First-principles data

crystal & symmetry & case & theory & result \\
\hline
La6In2N & - & thin film exposing the (111) face, ca. 12 Å thick, in the ordered crystal's own setting, outermost In sites occupied by Ga & HSE06 & computed band gap 0.00 eV \\
Li2MgMnF6 & R3 & neutral Mg-on-Mn antisite, 40-atom cell, from the pure elements & PBEsol & formation energy -3.87 eV \\